formula  space group  theory  computed minimum direct band gap [eV]
PtSn₂S₃Se₃  Cm, no. 8  HSEsol  1.562